RbS2Y (space group R-3m, No. 166) (+0.8% biaxial strain in the (0001) plane) was studied in PBEsol, where its out-of-plane strain ε⊥ for the (0001) orientation equals -0.505 %.

ordered Mg0.5Zn0.5O (space group R3m, No. 160) (+1.5% biaxial strain in the (0001) plane) was studied in PBEsol, where its out-of-plane strain ε⊥ for the (0001) orientation equals -1.123 %.

1T-SSeSn (+3% biaxial strain in the (0001) plane) was studied in PBE+D3(BJ), where its out-of-plane strain ε⊥ for the (0001) orientation equals -3.409 %.

Within PBEsol, Zn2STe (space group P3m1) (+3% biaxial strain in the (0001) plane) is found to have an out-of-plane strain ε⊥ for the (0001) orientation of -1.700 %.